Simulation summary

Compound; Symmetry; System; Functional; E_surf [J m-2]
Cs2ThH2S4; P-1; (110) surface, 6.5 Å film; HSE06; 0.29